DFT results

We ran MACE-MPA-0 (machine-learned potential) on elpasolite K₂NaFeF₆ and found that its softest optical mode frequency at q = 0 (negative if unstable) is -36.40 cm^-1. When tetragonal Sn₃Ge [P-4m2] ((001) biaxial strain, ε = -1.6%) is calculated with PW91, the softest optical mode frequency at q = 0 (negative if unstable) is 41.09 cm^-1.